gaseous La(OMe), name: methoxolanthanum; B2GP-PLYP-D3(BJ)//ωB97X-D3(BJ) (remark: not checked against measurements; not a one-electron transition, so may not be a spectrum's first strong band); vertical ionization energy: 5.40 eV
gaseous W(CO)5(NH3), name: amminepentacarbonyltungsten; B2GP-PLYP-D3(BJ)//ωB97X-D3(BJ) (remark: not checked against measurements); vertical ionization energy: 7.75 eV; IP_ad: 7.65 eV; vertical electron affinity (VEA): 0.68 eV; electron affinity (adiabatic): 0.86 eV; vertical detachment energy of the anion: 0.91 eV